| formula | space group | method | crystallographic density Dx [g cm⁻³] | signed distance to the hull of all other phases (positive above) [meV atom⁻¹] | atomization energy per atom [eV per atom] |
|---|---|---|---|---|---|
| Cd5OSe4 | I-4m2 | r²SCAN | 5.80 | 63 | 2.63 |